DFT results

At the r2SCAN level, SrGe$_2$B$_2$O$_8$ [Pnma] shows an average Sr Bader charge of 1.70 e, an average Ge Bader charge of 2.52 e, an average B Bader charge of 2.45 e and an average O Bader charge of -1.45 e.